DFT results

* TiTaSi in P31m, neutral Ta-on-Ti antisite, 27-atom cell: r2SCAN density of states within about 0.4 eV of the Fermi level 0.781 states/eV per atom